Computed values

## PH(a) → H(a) + P(a) dissociation step on the Rh(211) facet
harmonic transition-state theory on r2SCAN+rVV10//rev-vdW-DF2 results
remark: the same calculation in rev-vdW-DF2 missed its lab check on barriers; the slab's lower magnetic state isn't used
log10 of the forward rate constant in s⁻¹ (200 °C): 11.3
log10 of the forward rate constant in s⁻¹ (300 °C): 11.7
log10 of the forward rate constant in s⁻¹ (400 °C): 11.9
log10 of the backward rate constant in s⁻¹ (300 °C, per site at unit coverages): 6.3

## reaction Ta(N(CH3)2)(NH)* → Ta(N(CH3)2)N* + H* on N-terminated ε-TaN(10-11)
harmonic transition-state theory on RPBE//rev-vdW-DF2 results
log10 of the forward rate constant in s⁻¹ (200 °C): 10.7
log10 of the forward rate constant in s⁻¹ (300 °C): 11.3
log10 of the forward rate constant in s⁻¹ (400 °C): 11.7
log10 of the backward rate constant in s⁻¹ (300 °C, per site at unit coverages): 0.7

## SiCl4(a) → SiCl3(a) + Cl(a) on CoSi2(110)-Co/Si
harmonic transition-state theory on RPBE//rev-vdW-DF2 results
remark: the saddle is mainly another motion than the bond's breaking; the reactant is unbound in this method, so this means little
log10 of the forward rate constant in s⁻¹ (200 °C): 3.6
log10 of the forward rate constant in s⁻¹ (300 °C): 5.0
log10 of the forward rate constant in s⁻¹ (400 °C): 6.1

## reaction Ir(EtCp)(cod)* → Ir(cod)* + (EtCp)* on Ir(111), cod: 1,5-cyclooctadiene
harmonic transition-state theory on optB88-vdW//rev-vdW-DF2 results
remark: the same calculation in rev-vdW-DF2 missed its lab check on barriers; the saddle is mainly another motion than the bond's breaking
log10 of the forward rate constant in s⁻¹ (200 °C): 4.8
log10 of the forward rate constant in s⁻¹ (300 °C): 6.3
log10 of the forward rate constant in s⁻¹ (400 °C): 7.3
log10 of the backward rate constant in s⁻¹ (300 °C, per site at unit coverages): -17.3
log10 of the reaction probability per collision from the gas (300 °C): -0.1

## scission of surface-bound CH2OH into surface-bound CH2 and OH on the N/Ti termination of TiN(100)
harmonic transition-state theory on r2SCAN+rVV10//rev-vdW-DF2 results
remark: the same calculation in rev-vdW-DF2 missed its lab check on barriers
log10 of the forward rate constant in s⁻¹ (200 °C): 6.7
log10 of the forward rate constant in s⁻¹ (300 °C): 7.9
log10 of the forward rate constant in s⁻¹ (400 °C): 8.7
log10 of the backward rate constant in s⁻¹ (300 °C, per site at unit coverages): 4.1

## the reaction AlH2(N(CH3)2)* → AlH2* + N(CH3)2* on Al-terminated θ-CuAl2(001)
harmonic transition-state theory on rev-vdW-DF2 results
remark: this method missed its lab check on barriers
log10 of the forward rate constant in s⁻¹ (200 °C): 3.9
log10 of the forward rate constant in s⁻¹ (300 °C): 5.7
log10 of the forward rate constant in s⁻¹ (400 °C): 6.9
log10 of the backward rate constant in s⁻¹ (300 °C, per site at unit coverages): 8.6
log10 of the reaction probability per collision from the gas (300 °C): 0.0

## the reaction Al(Me-amd)(CH3)2* → Al(Me-amd)(CH3)* + CH3* on Al/Ir-terminated IrAl(110), Me-amd: N,N'-dimethylacetamidinate
harmonic transition-state theory on optB88-vdW//rev-vdW-DF2 results
remark: the same calculation in rev-vdW-DF2 missed its lab check on barriers; the barrier may be too low, as DFT didn't follow the whole path
log10 of the forward rate constant in s⁻¹ (200 °C): 7.6
log10 of the forward rate constant in s⁻¹ (300 °C): 8.4
log10 of the forward rate constant in s⁻¹ (400 °C): 9.0
log10 of the backward rate constant in s⁻¹ (300 °C, per site at unit coverages): 2.3
log10 of the reaction probability per collision from the gas (300 °C): 0.0

## reaction Al(CH3CH(CH2)CH3)2(Cp)* → Al(CH3CH(CH2)CH3)2* + (Cp)* on Al-terminated RuAl(100)
harmonic transition-state theory on optB88-vdW//rev-vdW-DF2 results
remark: the same calculation in rev-vdW-DF2 missed its lab check on barriers; no saddle, and the path may rise further
log10 of the forward rate constant in s⁻¹ (200 °C): 11.6
log10 of the forward rate constant in s⁻¹ (300 °C): 11.7
log10 of the forward rate constant in s⁻¹ (400 °C): 11.8
log10 of the backward rate constant in s⁻¹ (300 °C, per site at unit coverages): 10.5
log10 of the reaction probability per collision from the gas (300 °C): 0.0